Computed values

1. one Au adatom on free-standing monolayer h-BN with a four-atom hole (one N and its three neighbours) whose 6 rim atoms are replaced by O, where it lands: r²SCAN+rVV10 (remark: this method missed its lab check) d⊥ from the sheet mid-plane 1.74 Å
2. one Au atom on free-standing monolayer 1H-MoSe2 with two neighbouring empty Se columns, at the transition state for passing through: r²SCAN+rVV10 d⊥ from the sheet mid-plane 3.43 Å, Bader charge of Au 0.04 e, atomic moment of gold by Hirshfeld analysis 0.03 μ_B, net spin moment 1 μ_B, shortest Au-Se distance 2.40 Å, ΔE_def(sheet) 0.53 eV
3. Li single atom on pristine 1H-phase WSe2 monolayer, free-standing, at the transition state for passing through: r²SCAN+rVV10 d⊥ from the sheet mid-plane 0.33 Å, Bader charge of Li 0.80 e, atomic moment of lithium by Hirshfeld analysis 0.03 μ_B, net spin moment 1 μ_B, shortest Li-W distance 2.27 Å, shortest Li-Se distance 2.30 Å
4. Ir on free-standing 1L h-BN with a V_B under +6% biaxial strain (tensile), at the transition state for passing through: r²SCAN+rVV10 d⊥ from the sheet mid-plane 0.00 Å, Bader charge of Ir 0.93 e, atomic moment of iridium by Hirshfeld analysis 0.00 μ_B, net spin moment 0 μ_B, shortest Ir-N distance 1.87 Å, ΔE_def(sheet) 0.35 eV